Simulation summary

Q: What does r2SCAN give for Sr2MgIn7 (#115)?
A: The magnitude of CQ(Mg) is 5.56 MHz and the highest NQR transition frequency for Mg is 1.67 MHz.

Q: What does r2SCAN give for NbMoGaC (P63mc)?
A: The magnitude of CQ(Mo) is 0.319 MHz, the highest NQR transition frequency for Mo is 0.096 MHz, the EFG tensor eigenvalue Vzz for Ga is -12.4 ×10²¹ V/m², the (Vxx − Vyy)/Vzz at the Ga site is 0.00, the magnitude of CQ(Ga) is 51.5 MHz and the highest NQR transition frequency for Ga is 25.7 MHz.

Q: What does r2SCAN give for BaY(BO3)2 (#148)?
A: The magnitude of CQ(O) is 1.57 MHz and the highest NQR transition frequency for O is 0.418 MHz.

Task: estimate the r2SCAN result for InNb(PO4)2 (#12).
Answer: magnitude of CQ(Nb) 24.6 MHz, highest NQR transition frequency for Nb 3.86 MHz, EFG tensor eigenvalue Vzz for P -5.36 ×10²¹ V/m² and (Vxx − Vyy)/Vzz at the P site 0.17

Q: What does r2SCAN give for Ga2Al2GeO8 (C2/m)?
A: The magnitude of CQ(Al) is 3.17 MHz, the highest NQR transition frequency for Al is 0.853 MHz, the EFG tensor eigenvalue Vzz for Ge is -8.27 ×10²¹ V/m², the (Vxx − Vyy)/Vzz at the Ge site is 0.46, the magnitude of CQ(Ge) is 39.2 MHz and the highest NQR transition frequency for Ge is 6.42 MHz.

Q: What does r2SCAN give for La2MgSnC (#123)?
A: The magnitude of CQ(Mg) is 21.8 MHz, the highest NQR transition frequency for Mg is 6.55 MHz, the EFG tensor eigenvalue Vzz for Sn is -4.85 ×10²¹ V/m², the (Vxx − Vyy)/Vzz at the Sn site is 0.00, the EFG tensor eigenvalue Vzz for C is 2.06 ×10²¹ V/m² and the (Vxx − Vyy)/Vzz at the C site is 0.00.

Task: estimate the r2SCAN+rVV10 result for UHIBr (#160).
Answer: magnitude of CQ(I) 153 MHz, highest NQR transition frequency for I 45.9 MHz, EFG tensor eigenvalue Vzz for Br 2.34 ×10²¹ V/m², (Vxx − Vyy)/Vzz at the Br site 0.08, magnitude of CQ(Br) 17.5 MHz and highest NQR transition frequency for Br 8.74 MHz

Task: estimate the r2SCAN result for LaCrRuP2 (#119).
Answer: magnitude of CQ(Cr) 8.56 MHz, highest NQR transition frequency for Cr 4.28 MHz, EFG tensor eigenvalue Vzz for Ru 3.94 ×10²¹ V/m², (Vxx − Vyy)/Vzz at the Ru site 0.00, magnitude of CQ(Ru) 43.8 MHz and highest NQR transition frequency for Ru 13.2 MHz

Task: estimate the r2SCAN result for CrVS3 (#11).
Answer: magnitude of CQ(V) 3.28 MHz and highest NQR transition frequency for V 0.672 MHz

Q: What does r2SCAN give for SrLa2Ir (#166)?
A: The magnitude of CQ(La) is 8.38 MHz and the highest NQR transition frequency for La is 1.80 MHz.

Q: What does r2SCAN give for Y2SnGe2 (#127)?
A: The magnitude of CQ(Ge) is 51.5 MHz and the highest NQR transition frequency for Ge is 8.58 MHz.

Task: estimate the r2SCAN result for V8AlGe2 (C2/m).
Answer: magnitude of CQ(Ge) 17.7 MHz and highest NQR transition frequency for Ge 2.78 MHz

Q: What does r2SCAN give for Ba3Ga2HfO8 (P-3m1)?
A: The magnitude of CQ(Hf) is 480 MHz and the highest NQR transition frequency for Hf is 103 MHz.

Q: What does r2SCAN+rVV10 give for Ba2Sr3As3 (#193)?
A: The magnitude of CQ(Sr) is 56.2 MHz, the highest NQR transition frequency for Sr is 9.05 MHz, the EFG tensor eigenvalue Vzz for As is 5.41 ×10²¹ V/m², the (Vxx − Vyy)/Vzz at the As site is 0.80, the magnitude of CQ(As) is 40.7 MHz and the highest NQR transition frequency for As is 22.4 MHz.

Task: estimate the r2SCAN result for CuInCr4S8 (R3m).
Answer: magnitude of CQ(In) 30.9 MHz and highest NQR transition frequency for In 5.14 MHz

Task: estimate the r2SCAN result for CePdZn (#62).
Answer: magnitude of CQ(Zn) 7.23 MHz and highest NQR transition frequency for Zn 2.04 MHz